Simulation summary

Within HISS+SOC, a BaLaAgS<sub>3</sub>(010) slab (P2<sub>1</sub>/m, No. 11) (4.2 Å thick film) is found to have an ionisation energy of 5.18 eV.